Simulation summary

* tetragonal PdSe (palladium(II) selenide) (P4₂/m, tetragonal), r2SCAN-optimized geometry: LAK + Boltzmann transport with a constant relaxation time (remark: the same calculation in r2SCAN missed its lab check on Hall coefficients for a constant mean free path; its Fermi surface is small, so slight doping could change this greatly; it has a gap, or nearly one, in some functional, so may be no metal) ordinary weak-field Hall coefficient at 295 K (negative if electron-like) (field along a) -1820 ×10⁻¹⁰ m³/C, ordinary weak-field Hall coefficient at 295 K (negative if electron-like) (field along c) -2000 ×10⁻¹⁰ m³/C, ordinary weak-field Hall coefficient at 295 K (negative if electron-like) (averaged over directions) -1880 ×10⁻¹⁰ m³/C
* silicon-I, F–O complex (Fᵢ–Oᵢ), charge +1, atom: F with 2 Si at 1.72 to 1.82 Å, part of the defect: r2SCAN ΔSCF (remark: such values missed their lab check, which had only other elements; one k-point can split like atoms by about 0.3 eV) core-level F 1s binding-energy shift (relative to interstitial F at charge +1) -0.02 eV, initial-state part of the F 1s shift (relative to interstitial F at charge +1) -0.02 eV, final-state (screening) part of the F 1s shift (relative to interstitial F at charge +1) 0.00 eV
* Al(CH3CH(CH2)CH3)2(dmap) adsorbed on Al-terminated θ-CuAl2(001), dmap: 1-dimethylamino-2-propoxide: rev-vdW-DF2 (remark: this method missed its lab check) adsorption energy (negative if bound) -1.75 eV, formation energy (against Al(s), CH4(g), H2O(g), NH3(g) and H2(g)) 6.33 eV
* bare monoclinic-phase HfO₂ (-111) substrate, surface Hf atom (bonded to 6 O, and to N of the adsorbate; 1.1 Å below the adsorbate-free surface's top heavy atom) beside intact adsorbed aniline, adsorbed at an areal density of 0.76/nm²: HSE06 ΔSCF on r2SCAN+rVV10 geometries (remark: its lab check passed, but had no case like this; less sure for a transition metal in a compound) core-level Hf 4f7/2 binding-energy shift (relative to the substrate's own line) 0.18 eV
* (10-10) surface of AlN with one OH group bound to each outermost aluminum atom and one hydrogen atom to each outermost nitrogen atom, N atom (in C6H18HfN3; bonded to 2 C and Hf; one of 3 alike) of the adsorbed product of the step O-H* + Hf(NMe2)4 → O-Hf(NMe2)3* + HNMe2, adsorbed at an areal density of 1.08/nm²: PBEsol ΔSCF on r2SCAN+rVV10 geometries (remark: its lab check passed, but had no case like this; the surface is metastable, as it has a lower form; the product may have lower forms) core-level N 1s binding energy (from the vacuum level of the adsorbate-free surface, calibrated to one measured line) 401.98 eV, core-level N 1s binding-energy shift (relative to the substrate's own line) 0.11 eV
* gas-phase reaction AsH2(vinyl) → AsH3 + C2H2: r2SCAN-D4//PBE0-D3(BJ) (remark: not checked against measurements) reaction enthalpy at 298 K 154.9 kJ/mol
* OH-terminated amorphous Al₂O₃ (7.2 OH nm⁻²), reaction O-[C2H6ClSi]* + MoO2Cl2 → O-MoO2Cl* + [C2H6ClSi]Cl at a full inhibitor layer of dichlorodimethylsilane (bound by SiMe2Cl2 + H* → SiC2H6Cl* + HCl; 3.6 per nm²), 1.11 nm² periodic slab model: HSE06-D3(BJ)//r2SCAN+rVV10 (remark: not checked against measurements; one patch of a glass that a learned potential made; the slab has a lower form) transition-state energy (relative to the separated reactants) 1.46 eV, activation barrier (from the adsorbed state) 2.00 eV, reaction energy (from the separated reactants to the adsorbed products) 0.90 eV, reaction energy (from the separated reactants to the separated products) -0.12 eV
* free-standing ZrO₂ slab (parent phase: polar orthorhombic Pca21, orientation: (111), cation layers: 5), c as the polar axis, uptake of 6 H₂O per surface in a 46 Å² cell: PBEsol on r2SCAN+rVV10 geometries (remark: not checked against measurements; some molecules are loosely bound and turn easily; sensitive to the arrangement of H) vacuum level at the polarization's positive face minus that at its negative face -2.55 eV
* (110) ZnF₂ surface, top Zn atom (originally bonded to 5 F) carrying 2 Br (the surface has 2 F fewer), in-plane supercell area: 1.65 nm2: r2SCAN+rVV10 Bader charge of the Zn atom 1.38 e, total Bader charge of the ligands -0.99 e, outward displacement of the Zn atom 0.11 Å, length of the Zn atom's shortest bond to the surface 1.99 Å, number of the Zn atom's remaining bonds to the surface 4
* amorphous In-Ga-Zn-O (In:Ga:Zn = 3:1:2), O atom (neighbours Zn at 2.07 Å (which has 4 O), In at 2.15 Å (5 O), In at 2.20 Å (5 O), In at 2.25 Å (5 O); 3.34 Å from the defect) at an O vacancy (charge +2; the missing O was bonded to 3 In and 1 Zn; nearest metals Zn at 1.9 Å, In at 1.9 Å, In at 2.6 Å, In at 2.9 Å and In at 3.0 Å), 1 eV broadening applied, energy calibrant: measured ZnO peak: r2SCAN with half a core hole (remark: such values missed their lab check; a learned potential made the glass) onset of the O K-edge absorption (where the cross-section reaches 0.25 Mb) 531.64 eV, centroid of the O K-edge absorption (over 528 to 548 eV) 538.22 eV, peak energy of the O K-edge absorption (1st of 2 peaks) 533.4 eV, peak energy of the O K-edge absorption (2nd of 2 peaks) 536.7 eV
* zinc-blende aluminum arsenide (F-43m, cubic), H interstitial, charge +1, atom: Al with 1 H at 1.84 Å and 3 As at 2.40 Å, 1.8 Å from the defect: r²SCAN Bader charge of Al (ground state) 1.97 e, change in the Bader charge of Al (from the perfect crystal) -0.02 e
* orthorhombic Pca2_1 HfO₂ with Gd and Ce on 6.25% and 3.12% of the cation sites and compensating V_O on 1.56% of the O sites, no applied stress, Hf₂₉Gd₂CeO₆₃ quasirandom supercell (one configuration), homogeneous reversal via polar-spacer layer interchange: HSE06 on r2SCAN+rVV10 geometries (remark: another path to the same state is lower; 4f levels left out) calculated band gap (at the transition state) 3.72 eV